Q: What does GGA-PBEsol give for Cu_Si⁰ (3-fold site) in Ca₂LaCu₄Si₄ (#71) (33-atom cell)?
A: The density of states N(E) averaged over approximately E_F ± 0.4 eV is 0.459 states/eV per atom.

Task: estimate the AM05 result for Pt_Ag in PdAg₃ (#194) (1 in 18) (remark: doubtful: it includes the strain energy of another functional's geometry).
Answer: energy of substitution 0.28 eV